Calculated properties

We ran r2SCAN on ordered Ni3Ga0.5Al0.5 (P4/mmm) and found that its CIE 1976 lightness is 86, its a* is -2, its b* is 4 and its C* (CIELAB color) is 5.
We ran r2SCAN on FeNi2Ir (Pmmn) and found that its CIE 1976 lightness is 85, its a* is -1, its b* is -1 and its C* (CIELAB color) is 1.
When Y6RuS4 (Cmcm) is calculated with r2SCAN, the volume-normalised absorption cross-section of a small spherical particle in water over 400–700 nm is 29 μm²/μm³ and the volume-normalised absorption cross-section of a small spherical particle in water over 700–1350 nm is 8.9 μm²/μm³.
We ran r2SCAN on YHfCo2Zn (Imm2) and found that its shear modulus μ is 44.6 GPa, its Young modulus is 119 GPa, its Poisson's ratio σ is 0.33, its theoretical density is 8.94 g/cm3, its bulk modulus is 116 GPa and its universal anisotropy index A^U is 0.55.
We ran r2SCAN+rVV10 on BaAgVTe3 (P2_1/m) and found that its magnetic moment per atom is 0.33 μ_B/atom.
When BaAu3Sn (P4/nmm) is calculated with r2SCAN, the N(EF) including spin-orbit coupling is 0.45 per eV per atom.
When ZnInGa4 (C2/m) is calculated with r2SCAN, the formation energy per atom is 0.09 eV atom⁻¹.
We ran r2SCAN on YRuGa2 (Pnma) and found that its interband ε2 averaged over 800–2500 nm is 27.
We ran r2SCAN on SrNi4In6 (I-42m) and found that its bare Drude plasma energy is 1.96 eV, its minimum unscreened plasma energy over polarizations is 1.85 eV, its lowest bulk plasmon energy is 11.91 eV, its solar energy absorption of an opaque layer is 43 %, its VLT (10 nm film) is 17 % and its spectral width of the hyperbolic regime is 0.00 eV.
When tricesium monoxide (Cs3O) (P6_3/mcm) is calculated with r2SCAN+rVV10, the Cs 5p PDOS per atom integrated over occupied states is 5.9, the barycentre of the filled part of the Cs 5p band referenced to the Fermi energy is -10.19 eV, the O 2p PDOS per atom integrated over occupied states is 5.4 and the barycentre of the filled part of the O 2p band referenced to the Fermi energy is -1.83 eV.
We ran r2SCAN on TiRhZn2 (F-43m) and found that its interband contribution to ε2 at 3 eV is 11 and its interband contribution to ε2 at 5 eV is 8.3.
When MoOSeCl7 (P-1) is calculated with r2SCAN+U+rVV10 shifted to the HSE06 gap, the long-wavelength index of refraction is 2.16, the ε_inf is 4.67, the real refractive index (589 nm) is 2.32, the Δn(λ → ∞) is 0.091, the birefringence (λ = 589 nm) is 0.145 and the Abbe's number is 7.6.
When C10H12BrNO2 (P2_1) is calculated with HSE06, the computed minimum direct energy gap is 4.68 eV and the computed energy gap including spin-orbit interaction is 4.68 eV.
We ran r2SCAN+U on Mg2NiO3 (C2/m) and found that its bulk modulus K is 181 GPa.
When Sc3Np(BO3)4 (R3) is calculated with r2SCAN+U, the absolute difference between majority- and minority-spin VBM energies is 2.01 eV and the energy separation between the spin-up and spin-down conduction band minima is 0.25 eV.
When C30H34O8 (C2) is calculated with r2SCAN+rVV10, the hole effective mass along the a axis is 3.0 mₑ and the b-axis hole effective mass is 19 mₑ.